DFT results

Q: What does r²SCAN give for Y4ZrRuRhN (space group C2)?
A: The net magnetic moment μ is 0.00 Bohr magnetons per atom.

Task: estimate the G₀W₀@r2SCAN (with r2SCAN's spin-orbit coupling added) result for ZnBe2Te3 (space group P3m1).
Answer: theoretical G0W0+SOC direct band gap 3.45 eV and lowest direct bandgap relative to the fundamental bandgap (one-shot GW with spin-orbit interaction) 0.83 eV

Q: What does r2SCAN+U give for Na4CrSbO6 (space group #5)?
A: The density is 4.46 g/cm^3 and the signed distance to the hull of all other phases (positive above) is -4 meV/atom.

Task: estimate the r²SCAN result for a (100)-oriented surface of HfZrOsPdSb2 (space group #25).
Answer: WF 4.02 eV

Task: estimate the Meep, on r2SCAN with the gap of HSE06 result for Mg3BiN (space group Pm-3m).
Answer: extinction ratio of the wire grid at 365 nm 50.2 dB and 365 nm transmittance as a wire-grid polarizer 56 %

Q: What does r²SCAN give for AcSbO3 (space group #161)?
A: The mean atomic volume is 17.9 Å³/atom.

Task: estimate the an optimally tuned hybrid (PBE-based) result for Hf2TiS6 (space group #12).
Answer: optimally tuned short-range exact-exchange fraction 25.4 % and spread Ω of the Wannier function used in the optimal tuning 2.43 Å²

Q: What does Boltzmann equation in PET-OMat, on a structure that the potential relaxed and DFT didn't give for SrThV2O6 (space group Pmc21) (temperature: 300)?
A: The average phonon thermal conductivity at 300 K from Boltzmann transport with an ML potential is 4.01 W/(m K), the largest eigenvalue of the κl tensor at 300 K (MLIP + BTE) is 4.71 W/(m K), the lattice thermal conductivity along the least conductive direction at 300 K (BTE, machine-learned potential) is 3.31 W/(m K), the κL,max/κL,min at 300 K (MLIP, BTE) is 1.42, the isotropic average of κl at 300 K in the absence of isotopic disorder (MLFF-based Boltzmann transport calculation) is 4.01 W/(m K) and the average phonon broadening relative to mode frequency at 300 K from the BTE with a machine-learning force field is 2.82 %.